Simulation summary

Within hybrid DFT (HSE06), the complex formed by a C-for-O substitution and a C-for-O substitution in monoclinic hafnium(IV) oxide (charge -1, spin 1/2, on the O site with 4 Hf at a mean 2.20 Å and the O site with 3 Hf at a mean 2.08 Å, about C1 symmetry, nucleus: C with 1 C at 1.47 Å and 4 Hf at 2.12 to 2.35 Å, part of the defect, 1.47 Å from the atom with the most spin) is found to have a principal ¹³C hyperfine coupling constant of smallest magnitude of -18.6 MHz, a ¹³C hyperfine principal value A_2 (intermediate in magnitude) of -19.9 MHz, a ¹³C hyperfine tensor eigenvalue with the largest absolute value of 32.8 MHz and a core-polarization correction to the ¹³C Fermi-contact hyperfine coupling of -18.6 MHz.
Within PBEsol on HSE06 geometries, the model's 10 Y atoms bonded to seven O in the amorphous Y2O3 in a stack of non-crystalline Y₂O₃ layer over a non-crystalline SiO₂ underlayer (remark: atoms' shifts narrowly missed their lab check; one small model of the interface) is found to have a mean initial-state Y 3d core-level shift (CLS), referenced to the average BE inside the a-Y₂O₃ of 0.26 eV, a lower end of the range of initial-state Y 3d binding energy shifts from the average line inside the amorphous Y₂O₃ of -0.47 eV and a maximum initial-state Y 3d core-level shift relative to the mean line inside the amorphous Y₂O₃ of 0.98 eV.